DFT results

When WVS3Te in P3m1, No. 156 is calculated with HSE06+D3(BJ) (remark: doubtful), the computed band gap is 0.35 eV.
We ran DFT-LDA on Al2BAs3 in P3m1 (at 3 GPa) and found that its computed band gap is 0.54 eV.
When AuAsTe4 in C2/m, No. 12 (pressure: 4.5 GPa) is calculated with optB88-vdW, the computed band gap is 0.00 eV.
When CaO2 in C2/c, No. 15 (under biaxial strain of -3% in the (001) plane) is calculated with HSE, the computed band gap is 5.21 eV.
When SrMg2Si2 in I4/mmm is calculated with r²SCAN, the computed band gap is 0.00 eV.
When ordered Ta0.5Nb0.5P in Pmm2, No. 25 is calculated with r²SCAN, the computed band gap is 0.00 eV.
We ran AM05 on HfZr2 in P6/mmm, No. 191 and found that its computed band gap is 0.00 eV. In experiments on HfZr2 (phase not stated), the band gap is 0 eV (a metal, no gap).
We ran HSE on ScBiO3 in R-3, No. 148 (pressure: 2 GPa) and found that its computed band gap is 3.40 eV.
When ordered In0.5Al0.5N in P-4m2, No. 115 is calculated with TASK, the computed band gap is 2.11 eV. When In0.5Al0.5N (alloy, wurtzite, P63mc) is measured, the optical gap is 2.56 eV (film, sputtered on sapphire, degenerate n-type 10^20-10^21 cm-3, Burstein-Moss shifted).
When Pb3CdS4 in R-3m, No. 166 is calculated with HSEsol+SOC, the computed band gap is 0.67 eV.
We ran HSE on LaCoPoO6 in P312, No. 149 and found that its computed band gap is 2.86 eV.
We ran r²SCAN on In2AlP2As in Cm, No. 8 and found that its computed band gap is 1.30 eV.
We ran HSE on zinc-blende CdS in F-43m, No. 216 (+0.75% uniaxial strain parallel to [111]) and found that its computed band gap is 2.11 eV. Experimentally, unstrained CdS (sphalerite, F-43m) has a band gap of 2.42 eV (298 K).
When CaGa2Sb2O7 in R32, No. 155 is calculated with evGW0@r²SCAN, the computed band gap is 5.30 eV.
We ran HLE17 on CdHg2Te3 in Cmc21, No. 36 and found that its computed band gap is 0.24 eV.
We ran r²SCAN+D3(BJ)-ATM on CH5NO2 in Pc, No. 7 (pressure: 3 GPa) and found that its computed band gap is 4.64 eV.